gas-phase dissociative ionization e⁻ + c-C4H6F2 → C4H6F (SMILES F[C]1CCC1) + F⁺ + 2 e⁻, parent molecule: 1,1-difluorocyclobutane; ωB97M-V//ωB97X-D3(BJ); thermochemical threshold Eth(0 K) 22.70 eV
amorphous indium gallium zinc oxide with an atomic ratio of In:Ga:Zn = 1:1:4, O atom (bonded to 1 In, 1 Ga and 2 Zn; 3.90 Å from the defect) at an O vacancy holding two H (charge 0; as two H on metals; the missing O was bonded to 2 Ga and 1 Zn; nearest metals Zn at 1.9 Å, Ga at 1.9 Å, Ga at 2.1 Å, Ga at 3.0 Å and Ga at 3.1 Å); LAK on r²SCAN geometries (remark: such values missed their lab check; a learned potential made the glass; includes a lasting rearrangement of the glass); ¹⁷O quadrupolar coupling constant C_Q -1.42 MHz